DFT results

According to vdW-DF2, MnFePd3Ni3 [P-4m2] has a density of states within about 0.2 eV of the Fermi energy of 0.763 states/eV per atom, a spin polarization near the Fermi level of -57.22 % and a largest local spin magnetic moment μ_spin of 3.692 Bohr magnetons.
At the PBE level, the calcium lead zirconium oxide CaPbZr2O6 [P4/mmm] (remark: doubtful) shows an average electron effective mass of 0.67 m₀.
At the PET-OMat-S (machine-learned potential) level, CuAsS2 [P-4m2] shows a volume per atom of 20.3 Å³/atom.
According to PBE+D3(BJ), ordered Sb2Se1.5Te1.5 [P-1] (remark: doubtful: it relaxed to a cell whose proportions differ from the given one's by over 8%) has a volume per atom of 28.9 Å³/atom.